DFT results

According to r2SCAN, LiRuIn2 in Fm-3m (+3% biaxial strain in the (110) plane) has an electronic DOS in a window of about ±0.2 eV centered on the Fermi energy of 0.488 states/eV per atom and an avg. Fermi velocity vF of 6.551 10⁵ m/s.
At the rVV10 level, WMoO6 in Pm (-3% biaxial strain in the (001) plane) shows a volume of 12.8 Å³/atom.